Formula, Space group, System, Functional, net magnetic moment μ [Bohr magnetons per atom]
HfVS4, C2/m, "freestanding sheet, 1-layer", DFT-r2SCAN, 0.2